compound & case & method & remark & result \\
\hline
a-SiO$_{2}$ slab with 4.1 surface OH per nm² & reaction C2H2N3* + H2 → triazole + H* at a full inhibitor layer of 1,2,4-triazole (bound by triazole + OH* → C2H2N3* + H2O; 3.4 per nm²), 1.45 nm² surface unit cell & rev-vdW-DF2//r2SCAN+rVV10 & r2SCAN+rVV10 missed its lab check on layers' densities and losses; one patch of a glass that a learned potential made; the slab has a lower form & activation barrier from the adsorbed state 1.32 eV; ΔE$_{TS}$ (vs. separated reactants) 1.20 eV; reaction energy before product desorption, relative to the separated reactants -0.03 eV; overall energy change of reaction from isolated reactants to isolated products 0.61 eV; E$_{des}$ of the gaseous product 0.64 eV \\
Ge(111) with a monolayer of Cl (one on each outermost Ge atom) & etch step (*Ge)3GeCl + H2O(g) → (*Ge)2GeCl(OH) + *GeH (H2O breaking the Ge-Ge back bond), 1.25 nm² supercell & RPBE//r2SCAN+rVV10 & r2SCAN+rVV10 missed its lab check on barriers & activation energy from the adsorbed state 2.79 eV; transition state energy E$_{TS}$ referenced to the free reactants 2.83 eV; energy barrier for the reverse reaction 1.08 eV; overall barrier height (largest energy of any state relative to any preceding state) 2.83 eV \\
(01-12) face of α-AlF$_{3}$ after addition of one AlF$_{3}$ formula unit & ligand transfer F* + HCOOH → HCOO* + HF, which hands HCOO to the added Al atom (originally bonded to 5 F), surface unit cell of 1.92 nm² & HSE06-D3(BJ)//r2SCAN+rVV10 & r2SCAN+rVV10 missed its lab check on barriers; a higher saddle may lie on the way; a lower path may exist; the barrier may be largely the molecule's release from another site & activation energy from the adsorbed state 2.12 eV; apparent activation barrier relative to the separated reactants 0.12 eV; backward barrier from the adsorbed product state 1.01 eV \\
adsorbate-free α-Al$_{2}$O$_{3}$(0001) surface & reaction HfCl3* → HfCl2* + Cl* (further dissociation; following HfCl4 → HfCl3* + Cl*; the grafted Hf is bonded to three O of the surface), surface cell area 1.37 nm² & HSE06-D3(BJ)//r2SCAN+rVV10 & not checked against measurements; a lower path may exist & barrier height with respect to the start of the path 2.66 eV; activation energy for the back reaction 1.00 eV \\
bare GaN(0001)-2×2 surface with Ga adatoms & reaction NH3(g) → NH2* + H* (dissociative adsorption; NH2 goes to the Ga rest atom and H to the Ga adatom) at an adatom and the nearest rest atom (bare Ga and bare Ga), surface cell area 1.05 nm² & r2SCAN+rVV10 & this method missed its lab check on barriers & activation energy from the adsorbed state 1.23 eV; relative energy of the transition state (zero = separated reactants) -0.62 eV; activation energy for the back reaction 0.75 eV \\
amorphous Si3N4 with 4.3 NH2 and 4.3 NH per nm², carrying the product of Mo(PhEt)2 → Mo(PhEt)* + PhEt & reaction Mo(PhEt)* + H2 → Mo(H2)* + PhEt (with further changes of bonds, with the co-reactant's H-H bond parted), 1.16 nm² cell & r2SCAN+rVV10 & not checked against measurements; a lower path may exist; its edge-sharing tetrahedra may be unusually reactive; one patch of a glass that a learned potential made; other bonds change too; the precursor's own reaction is doubtful; the saddle covers only part of the step; the slab has a lower form & activation barrier from the adsorbed state 1.59 eV; ΔE$_{TS}$ (vs. separated reactants) 1.47 eV \\
otherwise H-terminated Si(001)-(2×1) & reaction SnH4(g) → SnH3* + H* (dissociative adsorption; SnH3 goes to the Ge atom and H to the Si atom) at the two atoms of one dimer (bare Si and bare Ge), surface cell area 2.36 nm² & r2SCAN+rVV10 & this method missed its lab check on barriers & activation energy from the adsorbed state 0.05 eV; relative energy of the transition state (zero = separated reactants) -0.60 eV; activation energy for the back reaction 1.91 eV; energetic span δE, max(E$_{j}$ − E$_{i}$) with state j after state i 0.05 eV \\
Si(100)-(2×1), with one H on each dimer atom & reaction Mo(MeCp)(CO)2(NO) → Mo(MeCp)(CO)(NO)* + CO (Mo(MeCp)(CO)2(NO) = dicarbonyl(methylcyclopentadienyl)(nitrosyl)molybdenum), 1.18 nm² cell & r2SCAN+rVV10 & this method missed its lab check on barriers & activation barrier from the adsorbed state 1.48 eV; ΔE$_{TS}$ (vs. separated reactants) 0.91 eV \\